DFT results

Li8SrCaBi4 in P2/m was studied in HSE06 (remark: doubtful: it includes the strain energy of another functional's geometry), where its E_mix (ref. Li₄SrBi₂ and Li₄CaBi₂, both R3̄m) equals 3.223 meV atom⁻¹.